First-principles data

- CrMn₂Se₆V (space group R3, No. 146): r²SCAN Drude plasma energy ħΩ_p 1.22 eV, r.m.s. Fermi speed 1.70 ×10⁵ m/s, ρ_0λ product 59.3 ×10⁻¹⁶ Ω m², minimum plasma energy ħω_p 1.22 eV, maximum Drude plasma frequency 1.24 eV, ρ_0λ along the best axis 58.7 ×10⁻¹⁶ Ω m²